mBEEF predicts that Mn2Fe4Al3Sn3 (space group Imm2) (remark: doubtful: it includes the strain energy of another functional's geometry) has an energy of formation of -0.10 eV/atom.
GAM gives cubic Zr-Cu-In compound ZrCuIn (space group #216) a volume of 21.0 Å³/atom.
PET-OMat-S (machine-learned potential) predicts that monoclinic cesium beryllium chloride (CsBeCl3) (space group #12) has an energy of formation of -1.91 eV/atom.
r2SCAN predicts that rhombohedral Ru-Co-Cu compound Ru2CoCu (space group #166) has a lowest optical phonon at the zone centre (negative if imaginary) of 85.60 cm⁻¹.